First-principles data

Compound & System & Functional & Remark & Mean ICOHP of the intact back bonds to Hf before the modification (lifted surface O bonded to 2 H of the added atoms) [eV] & Mean ICOHP of the intact back bonds to Hf after the modification (lifted surface O bonded to 2 H of the added atoms) [eV] \\
\hline
initially bare amorphous HfO2, after adsorbing 5.0 HF per nm² & 1.20 nm² cell & r2SCAN+rVV10 & a rebuilt layer, which a real surface needn't reach; from a provisional projection; one patch of a glass that a learned potential made & -6.42 & -3.68 \\